Computed values

Q: What does r²SCAN give for the orthorhombic La3AsN2(101) surface [No. 59]?
A: The γ_surf is 0.78 J/m2.

Q: What does r²SCAN give for cubic NiBe26Se27 [No. 216] (remark: the magnetic order is undecided)?
A: The magnetic moment is 0.04 μB per atom.

Task: estimate the r²SCAN result for the tetragonal Ag4Cu3(107) surface [No. 139].
Answer: E_vac − E_F 4.51 eV

Task: estimate the RPBE result for the orthorhombic GaMn6V5(001) surface [No. 71].
Answer: O adsorption energy (RPBE) -2.01 eV, C adsorption energy (RPBE) 1.10 eV and DFT-RPBE ΔΔE_ads(C − O) 3.11 eV